crystal & symmetry & case & functional & lowest optical phonon at the zone centre (negative if imaginary) [cm⁻¹] \\
\hline
hexagonal CuYGe & P63mc & cell parameters taken from CuYSn & PET-OMAD-S (machine-learned potential) & 70.00 \\